Calculated properties

With a learned potential, which relaxed it where DFT didn't, we obtain for LiSb (space group P4/mmm, tetragonal) a volume, as a learned potential alone relaxes it of 21.02 Å³ per atom, a formation energy, as a learned potential alone relaxes it of -0.454 eV per atom and an energy above rivals, as a learned potential alone relaxes it of 46 meV per atom.

With r2SCAN, we obtain for AgSb2Se3I (space group P2_1/m, monoclinic) an energy of formation of -0.3 eV per atom.

With r2SCAN, we obtain for Th3Be2Si3H (space group P-62m, hexagonal) a density of 7.59 g/cm³, an energy above competing phases of 51 meV/atom, a cohesive energy of 5.28 eV/atom and a states at Fermi level of 0.37 per eV per atom.

With r2SCAN+rVV10, we obtain for Cs2HgO2 (space group I4/mmm, tetragonal) a net moment of 0.0 μB per atom.

Calculations on Na2Ti3O7 (space group P2_1/m, monoclinic) with HSE06 yield a calculated band gap of 4.8 eV. In the lab, it shows an optical gap of 3.7 eV (pristine, undoped, UV-vis diffuse reflectance).

Calculations on ordered MnGa0.5Al0.5 (space group I4/mmm, tetragonal) with r2SCAN yield a volume of 14 Å³ per atom.

Calculations on SbAsI3Br3 (space group R3, rhombohedral) with r2SCAN+rVV10 yield a net moment of 0.0 μB per atom.

Calculations on K4BaP2 (space group R3m, rhombohedral) with PBEsol yield a share of the other modes' expansion at 300 K that stiffening modes cancel, by PBEsol of 0.0 % and an adiabatic warming under pressure at 300 K by PBEsol of 22.6 K/GPa.

With r2SCAN, we obtain for BaSrNF (space group R3m, rhombohedral) a density of 5.14 g/cm³ and a cohesive energy of 4.39 eV/atom.

With r2SCAN, we obtain for Cu3P (space group P63/mmc) an energy of formation of 0.0 eV per atom. In the lab, Cu3P (P63cm) shows a formation enthalpy of -32 kcal/mol.

Calculations on LiCu2Si (space group Fm-3m, cubic) with PBEsol with the coupling to phonons yield a Sommerfeld coefficient γ of 2.66 mJ/(mol K²).

With r2SCANh, we obtain for K2PtH6 (space group Fm-3m, cubic) a volume of 15 Å³ per atom.